Computed values

## hydroxylated α-Al2O3(0001), with 15.3 bridging OH per nm², surface O atom (bonded to Al, and to P of the adsorbate; accepting an H bond from O; 0.3 Å above the adsorbate-free surface's top heavy atom) beside reacted PCl3 (split into Cl2P (on O) and HCl (with H from the slab, with no bond to the surface)), coverage 0.73 per nm²
r²SCAN+rVV10 results
remark: other products may be lower
bond length d(O-Al): 1.93 Å
bond length between surface O and adsorbate P: 1.56 Å
H···acceptor distance of the hydrogen bond accepted from O: 2.30 Å